## Sc₄Sb₂BiP (space group No. 164)
DFT (PBEsol) results
formation energy: -1.04 eV atom⁻¹

## V₂Ti₂Si₂C (space group No. 8), 6 GPa
DFT (LDA) results
mean density of states in a window of roughly ±0.2 eV centred on E_F: 0.671 states/eV per atom